Calculated properties

[Stillinger-Weber (force field)] ZnHgSeTe [Pmn21], ε_[100] = +1%, uniaxial: E(ε) − E(0) = 0.387 meV per atom, axial stress under uniaxial loading (tensile positive) = 0.447 GPa
[DFT (LDA)] Au2SnSb2 [R-3m], -1.5% biaxial strain in the (0001) plane (remark: doubtful): E(ε) − E(0) = 1.408 meV per atom
[PET-OMat-S (machine-learned potential)] MoW5Nb [Fmm2], -2% equibiaxial strain in (010): E(ε) − E(0) = 19.31 meV per atom, average in-plane stress (tensile positive) = -9.787 GPa
[rev-vdW-DF2] TiHfS3Se [Cm], shear strain of +3.6% between the [001] and [010] directions: E(ε) − E(0) = 3.881 meV per atom, shear stress τ = 1.842 GPa
[PET-MAD-S 1.6 (machine-learned potential)] Nb3Bi4LiO14 [C2/c], shear strain of +3% between the [001] and [010] directions: E(ε) − E(0) = 1.973 meV per atom, shear stress τ = 1.540 GPa
[SevenNet-l3i5+D3(BJ) (machine-learned potential)] ordered HgS0.25Te0.75 [P-43m], +0.75% equibiaxial strain in (001): E(ε) − E(0) = 0.268 meV per atom, average in-plane stress (tensile positive) = 0.172 GPa
[DFT (r2SCAN)] Sr3CaSe4 [Pm-3m], +2.25% shear strain between [110] and [001]: E(ε) − E(0) = 1.115 meV per atom, shear stress τ = 0.540 GPa
[CHGNet 0.3.0 (machine-learned potential)] Pd2NpSi2 [I4/mmm], +1.2% equibiaxial strain in (110) (remark: not the ground state): E(ε) − E(0) = 1.907 meV per atom, average in-plane stress (tensile positive) = 1.444 GPa
[DFT-PBEsol] TcCuF6 [R-3], +1.5% biaxial strain in the (0001) plane: E(ε) − E(0) = 0.153 meV per atom, average in-plane stress (tensile positive) = 0.528 GPa
[PET-OMAD-S (machine-learned potential)] delafossite YCuO2 [R-3m], -2.4% biaxial strain in the (10-10) plane: E(ε) − E(0) = 14.85 meV per atom, average in-plane stress (tensile positive) = -6.615 GPa
[PET-MAD-S 1.6 (machine-learned potential)] Ca2SnO4 [Pbam], +3% biaxial strain in the (100) plane, other dimensions held: E(ε) − E(0) = 20.34 meV per atom, average in-plane stress (tensile positive) = 7.849 GPa
[SevenNet-0 (machine-learned potential)] Ni2PdRuB2 [Fmm2], (010) plane strained biaxially by -2.4%, remaining dimensions unchanged: E(ε) − E(0) = 18.21 meV per atom, average in-plane stress (tensile positive) = -12.41 GPa